Simulation summary

[r2SCAN+rVV10] bare GaAs(001)-β2(2×4), reaction CBr4(g) → CBr3* + Br* (dissociative adsorption; CBr3 goes to the As atom and Br to the Ga atom) at a threefold atom at the trench's edge and the dimer atom that it bears (bare Ga and bare As), 2.55 nm² cell: ZPE(adsorbed state before reaction) − ZPE(separated reactants) = 0.00 eV, zero-point vibrational energy (ZPVE) correction to the reaction energy of the product relative to the separated reactants = 0.02 eV
[r2SCAN+rVV10] bare AlN(10-10), etch step *NH + HF(g) → F (on 1 Al) + *NH-H (HF splitting its H-F bond; once the site has reacted with 1 HF), 0.93 nm² cell: ZPE correction to E_ads before reaction = 0.05 eV, zero-point vibrational energy correction to the reaction energy, separated reactants to product = 0.14 eV
[r2SCAN+rVV10] Si0.5Ge0.5(100)-(2×1), with one Cl on each dimer atom, etch step (*Si)SiCl3 + H(g) → *Si• + SiHCl3(g) (H• breaking the last Si-Si back bond; once the site has reacted with 2 Cl2), 1.22 nm² cell (remark: includes the strain of a crowded layer; one random arrangement of the alloy): ZPE correction to E_ads before reaction = 0.03 eV
[r2SCAN+rVV10] TiN(111), with a full layer of NH in the places of the next N, etch step *NH + HBr(g) → Br (held as an anion, near the surface but with no covalent bond to it) + *NH-H (HBr splitting its H-Br bond), 0.93 nm² cell: ZPE correction to E_ads before reaction = 0.03 eV, zero-point vibrational energy correction to the reaction energy, separated reactants to product = 0.15 eV
[r2SCAN+rVV10] Ge(110) surface with its remaining dangling bonds terminated by H, reaction Al(CH3)3(g) → Al(CH3)2* + CH3* (dissociative adsorption) at two bonded surface atoms (bare Ge and bare Ge), 1.36 nm² cell: ZPE(adsorbed state before reaction) − ZPE(separated reactants) = 0.01 eV, zero-point vibrational energy (ZPVE) correction to the reaction energy of the product relative to the separated reactants = 0.06 eV
[r2SCAN+rVV10] Si(111), with one H on each top Si atom, etch step (*Si)SiCl3 + Cl(g) → *Si• + SiCl4(g) (Cl• breaking the last Si-Si back bond; once the site has reacted with 2 HCl), 1.15 nm² cell (remark: without the halogen atom's spin-orbit coupling): ZPE correction to E_ads before reaction = 0.01 eV, zero-point energy correction to the reaction energy, from separated reactants to separated products = 0.01 eV
[r2SCAN+rVV10] β-Si₃N₄(0001) surface with 6.0 NH₂ groups and 6.0 NH groups per nm², etch step (*N)SnF3 + HCl(g) → *NH + SnClF3(g) (HCl breaking the last Sn-N back bond; once the site has reacted with 2 HF; Sn in place of the reacting Si atom; the site also has a dative bond to *NH; the site also has a dative bond to *NH2), 1.50 nm² cell: ΔE_ZPE of adsorption into the pre-reaction state = 0.04 eV, zero-point energy correction to the reaction energy from separated reactants to separated products = 0.07 eV
[r2SCAN+rVV10] bare Pt(111) surface, reaction Hf(NMe2)4 → Hf(NMe2)3* + NMe2* (dissociative adsorption), 1.07 nm² cell (remark: its electronic state is in doubt): ZPE(adsorbed state before reaction) − ZPE(separated reactants) = 0.00 eV, zero-point vibrational energy (ZPVE) correction to the reaction energy of the product relative to the separated reactants = -0.01 eV
[r2SCAN+rVV10] pristine W(110) surface, etch step HBr(g) → Br (on 3 W) + H (on 3 W) (HBr breaking its H-Br bond), 1.13 nm² cell: ZPE correction to E_ads before reaction = 0.03 eV, zero-point vibrational energy correction to the reaction energy, separated reactants to product = 0.04 eV
[r2SCAN+rVV10] GaN(10-10), with one NH2 on each top Ga and one H on each top N, reaction N-GaMe2* + H → N-GaMe* + CH4 (ligand's removal by a hydrogen atom; following N-H* + GaMe3 → N-GaMe2* + CH4; the grafted Ga is bonded to one N and one NH2 of the surface), 0.99 nm² cell (remark: that state lies past the path's highest saddle): ZPE(adsorbed state before reaction) − ZPE(separated reactants) = 0.02 eV
[r2SCAN+rVV10] α-cristobalite SiO₂(101) at a hydroxyl coverage of 4.9 nm⁻² (one OH per silanol Si), reaction O-SiH2(NEt2)* + H → O-SiH2(NEtCHMe)* + H2 (hydrogen abstraction by a radical; following O-H* + SiH2(NEt2)2 → O-SiH2(NEt2)* + HNEt2; the grafted Si is bonded to one O of the surface), 1.63 nm² cell (remark: no other adsorption site was searched): change in zero-point energy upon adsorption, before any reaction = 0.01 eV
[r2SCAN+rVV10] amorphous InGaZnO4 with 6.9 OH per nm², reaction O-ZrCl3* + H2O → O-ZrCl2(OH)* + HCl (co-reactant's ligand exchange; following O-H* + ZrCl4 → O-ZrCl3* + HCl; the grafted Zr is bonded to one O and one OH of the surface), 1.16 nm² cell (remark: one patch of a glass that a learned potential made; the reference surface relaxed to a lower form): ZPE(adsorbed state before reaction) − ZPE(separated reactants) = 0.09 eV